| Compound | Symmetry | Case | Method | Remark | Result |
|---|---|---|---|---|---|
| Mg3PtAl3Ge2 | P-62m | Pb substituting for Ge, 1 in 6 | LDA | doubtful: it includes the strain energy of another functional's geometry | substitution energy E_sub 0.94 eV |
| (0 1 0) Be₂ZnTe₃ surface | Cc | 6.1 Å thick film | PBEsol | - | surface energy per unit area 0.45 J m⁻² |
| MnCo₄Ge₆ | I4̄2m | - | PBEsol | - | a 6.042 Å; lattice parameter c 8.541 Å; mass density 7.739 g/cc; mean nearest-neighbour (NN) spacing 2.311 Å; smallest interatomic separation 2.253 Å |
| Sc₃GeN₂ | P6₃/mmc | oxygen dopant on a nitrogen site, 1/12 substitution | SCAN+rVV10 | doubtful: it includes the strain energy of another functional's geometry | substitution energy E_sub -2.23 eV |
| KIrF₆ | R3̄m | - | r2SCAN+rVV10 | doubtful: it includes the strain energy of another functional's geometry | ΔE_f -2.13 eV per atom |
| Co₂Al₃Si | Fd3̄m | neutral carbon at an interstitial site, 24-atom host supercell, chemical potentials taken from the elemental phases | PET-MAD-S 1.6 (machine-learned potential) | - | formation enthalpy 2.47 eV |
| AuBi₂Te | R3̄m | - | vdW-DF | - | density of states within about 0.4 eV of the Fermi energy 0.585 states/eV per atom |
| Ni₂CuAl | Pmmm | - | PBEsol | - | aggregate shear-wave velocity V_S 3.093 km s⁻¹; Debye temperature (elastic) 460.8 K |
| (1 1 0) TiPtAu surface | I4mm | 4.7 Å thick film | HISS+SOC | - | calculated bandgap energy 0.00 eV |
| (0 1 0) VMoO₅ surface | Cm | 3.7 Å thick film | BLYP | - | highest spin magnetic moment among all atomic sites 0.883 μB |
| TaSn₃S₆Se₂ | Pm | nanosheet, 1-layer slab | rVV10 | - | density of states within about 0.2 eV of the Fermi energy 0.156 states/eV per atom |
| LaRhAl₅ | P4/mmm | neutral lanthanum vacancy, 28-atom host supercell, chemical potentials taken from the elemental phases | PET-OMat-S (machine-learned potential) | - | formation enthalpy 2.88 eV |
| Ba₃InGaSn₂ | Imm2 | - | r2SCAN | - | atomic volume 36.7 A^3/atom |
| Mg₂RhAl₄Ge₂ | C2/m | neutral germanium vacancy, supercell of 36 atoms | r2SCAN | - | density of states within about 0.4 eV of the Fermi energy 0.228 states/eV per atom |
| (1 0 0) Ti₂VO₄ surface | Fdd2 | 7.1 Å thick film | r2SCAN | doubtful | surface energy per unit area 1.39 J m⁻² |
| La3Ru2Cu4 | C2/m | - | MACE-MPA-0 (machine-learned potential) | - | atomic volume 20.8 A^3/atom |